Computed values

Ni2Pd (#164) / PBE / bulk modulus 180 GPa
Ag2In3MgSr2 (#107) / PBEsol / density 6.384 g/cm³ / mean distance to the nearest neighbour 3.047 Å / lattice constant a 4.961 Å / lattice constant c 16.06 Å / mean distance from Mg to its 5 nearest neighbours 2.930 Å / mean distance from In to its 5 nearest neighbours 3.000 Å